With rev-vdW-DF2//r2SCAN+rVV10, we obtain for an inhibitor layer of bis(dimethylamino)dimethylsilane (bound by SiMe2(NMe2)2 → SiC6H17N2* + ½ H2) on bare Co(0001) slab (1.47 nm² cell) (remark: r2SCAN+rVV10 missed its lab check on layers' densities and losses; another form might fill its gaps) a stepwise reaction energy per added molecule for a coverage increase from 0 to 0.7 molecules/nm² of -0.86 eV and a stepwise reaction energy per added molecule for a coverage increase from 0.7 to 1.4 molecules/nm² of -0.47 eV.
Calculations on MoCl5 adsorbed on a full inhibitor layer of (dimethylamino)trimethylsilane (bound by SiMe3(NMe2) + H* → SiC3H9* + C2H7N; 2.5 per nm²) on non-crystalline HfO2 with 6.7 surface OH groups per square nanometer (1.19 nm² cell) with rev-vdW-DF2//r2SCAN+rVV10 (remark: not checked against measurements; one patch of a glass that a learned potential made) yield an adsorption energy of the intact molecule, negative when bound of -0.61 eV.
With DD-PBE0 on HSE06 geometries, we obtain for the B_C–B_C complex in 4H-CSi (4H polytype, charge -1, spin 1/2, on the quasi-cubic site of C and the quasi-cubic site of C, about Cs symmetry) a spin population summed over all B atoms of 0.45 electrons, a spin population summed over all C atoms of 0.28 electrons and a spin population summed over all Si atoms of 0.27 electrons.
With r2SCAN+rVV10, we obtain for the reaction O-H* + Ru(PhEt)(Et-chd) → O-Ru(PhEt)(Et-chd·H)* (Ru(PhEt)(Et-chd) = (1-ethyl-1,4-cyclohexadiene)(ethylbenzene)ruthenium) on monoclinic ZrO2(-111), hydroxylated (4.5 bridging OH per nm²) (1.33 nm² cell) (remark: this method missed its lab check on barriers; a lower path may exist) a surface reaction barrier starting from the adsorbed state of 1.33 eV and a transition-state level, with the zero of energy at the separated reactants of 0.20 eV.
With PBEsol on r2SCAN geometries, we obtain for dissolved Pt in Ti5Si3 (P63/mcm) (rich limits set by the pure elements or spontaneous vacancies, ignoring other compounds) (remark: the same calculation in r2SCAN missed its lab check; a lower electronic state may exist; this route is in doubt) an activation energy for Ti-vacancy-mediated diffusion at equilibrium under Ti-rich conditions, referenced to the most stable site of 7.20 eV and an equilibrium Ea for Ti-vacancy-assisted diffusion from the ground-state site, Si-rich of 3.95 eV.
With r2SCAN, we obtain for Mn-doped polar orthorhombic ZrO2 (Pca2₁) with Mn on 9.38% of cation sites and charge-compensating vacancies on 4.69% of O sites (stress-free, one quasi-random Zr29Mn3O61 cell) (remark: a more distorted form of the stress-free polar phase is lower) a mean static k value at fixed strain of 27.2, a static dielectric constant along the long a axis at fixed strain of 22.2, an ε22^S (static) of 26.6 and a static dielectric constant along the polar c axis at fixed strain of 32.7.
Calculations on an inhibitor layer of phenylphosphonic acid (bound by PhPO3H2 + OH* → PC6H6O3* + H2O) on methylated amorphous SiO2 (a model of SiOCH), with 2.8 Si-CH3 and 1.4 OH per nm² (1.45 nm² cell) with optB88-vdW//r2SCAN+rVV10 (remark: r2SCAN+rVV10 missed its lab check on layers' densities and losses; another form might fill its gaps; one patch of a glass that a learned potential made; the slab may have a lower form; this layer may not form) yield a stepwise reaction energy per added molecule for a coverage increase from 0 to 0.7 molecules/nm² of -0.73 eV and a stepwise reaction energy per added molecule for a coverage increase from 0.7 to 1.4 molecules/nm² of 0.28 eV.
With RPBE//r2SCAN+rVV10, we obtain for the reaction MoCp2H2 → C10H11Mo* + H* (by C-H scission, with the H going to the surface's N; MoCp2H2 = bis(cyclopentadienyl)dihydridomolybdenum) on clean TiN(100) (1.16 nm² cell) (remark: not checked against measurements) a ΔE_rxn (separated reactants → adsorbed products) of 1.56 eV.
Calculations on the gas-phase reaction TeH(hmds) → Te + SiMe3(NHSiMe3) (hmds: bis(trimethylsilyl)amido) with CCSD(T)//PBE0-D3(BJ) (remark: not checked against measurements; spin-orbit coupling is treated only roughly) yield an enthalpy change of the reaction at 298 K of 48.7 kJ mol⁻¹.
With vdW-DF2, we obtain for H2S on clean Ni(100) (coverage 1.04 per nm², reacted: split into S (on Ni) and 2 × H (on Ni), 2 S-H bonds opened) (remark: the same calculation in r2SCAN+rVV10 missed its lab check; other products may be lower) a reactive adsorption energy from the gas (negative if exothermic) of -2.44 eV.
Calculations on the formation of SiI2CH3* and an adsorbed iodine atom from SiI3CH3* on silicon-terminated C49-type TiSi2(021) (Miller indices for a < c < b) with RPBE//rev-vdW-DF2 (remark: the reactant is unbound in this method, so this means little) yield an energy barrier for the surface reaction from the adsorbed initial state of 0.29 eV.
With RPBE + transition-state theory with r2SCAN vibrations, we obtain for the Al adatom on Al-terminated D022 Al3V(101) (ideal cut, lowest-energy termination) (remark: the same calculation in r2SCAN missed its lab check on pure metals' adatoms; this ideal face wouldn't be stable in equilibrium) a log10 of the defect diffusion coefficient in cm²/s at 300 °C perpendicular to [010] of -10.6.
Calculations on an O atom (bonded to 1 Ga and 3 Zn; 2.99 Å from the defect) at an O vacancy holding one H (charge +1; as H on metal; the missing O was bonded to 2 Ga and 2 Zn; nearest metals Ga at 1.8 Å, Ga at 2.3 Å, Zn at 2.3 Å, Zn at 2.5 Å and Zn at 3.2 Å) in amorphous multicomponent oxide with In, Ga and Zn cations in a mole ratio of 1:3:6 with r2SCAN (remark: not checked against measurements; a learned potential made the glass; without the cell's charged background, about 0.2 eV higher per unit of positive charge; with the core hole its sign may differ) yield an initial-state ΔBE(O 1s) vs. the O mean in the defect-free film of 0.29 eV and an O 1s BE shift (initial state only, same atom, defective minus pristine) of 0.08 eV.
With unimolecular rate theory on CCSD(T)//PBE0-D3(BJ), we obtain for gaseous MoI3 (10 Pa in 100 Pa of N2) (remark: the same calculation in ωB97M-V missed its lab check on main-group rates) a log10 of an upper bound on the total one-step unimolecular decomposition rate in s⁻¹ at 100 °C of -21.5, a log10 of an upper bound on the total one-step unimolecular decomposition rate in s⁻¹ at 200 °C of -14.4, a log10 of an upper bound on the total one-step unimolecular decomposition rate in s⁻¹ at 300 °C of -9.9, a log10 of an upper bound on the total one-step unimolecular decomposition rate in s⁻¹ at 400 °C of -6.9 and a conservative (lower-bound) decomposition temperature, total one-step unimolecular rate of 0.01 s⁻¹ of 665 °C.
Calculations on a Si-centred dangling bond with O₂Si back-bonds near the interface of SiO2 on Si(001), model #2 (0.9 Å into the amorphous SiO2 from interface 1, total charge 0, reaction: Si-H + HCl → Si-Cl + H2) with r2SCAN + harmonic transition-state theory (remark: one path at one site in one model; only H's modes are counted; no tunnelling; not checked against measurements) yield a forward H/D kinetic isotope effect at 125 °C of 2.5, a forward H/D kinetic isotope effect at 400 °C of 1.9, a hydrogen/deuterium rate ratio of the back reaction at 125 °C of 2.6 and a hydrogen/deuterium rate ratio of the back reaction at 400 °C of 2.2.
Calculations on dissociative electron ionisation of an isolated CF3CO molecule into CF3⁺, neutral CO and 2 outgoing electrons (parent molecule: trifluoroacetyl radical) with PBE0-D3(BJ)//ωB97X-D3(BJ) (remark: not checked against measurements) yield a 0 K thermochemical threshold energy of 9.54 eV.